DFT results

We ran r2SCAN with spin–orbit coupling on LaZnAsO (R-3m) and found that its valence-band spin-splitting energy is 0.00 meV, its spin-splitting parameter α of the valence band is 0.00 eV Å, its SOC-induced conduction-band spin splitting is 0.00 meV and its spin-splitting coefficient αCB is 0.00 eV Å.
When MnUTe3 (Cmcm) is calculated with r2SCAN+rVV10, the electronic density of states N(EF) with SO coupling is 0.53 per eV per atom.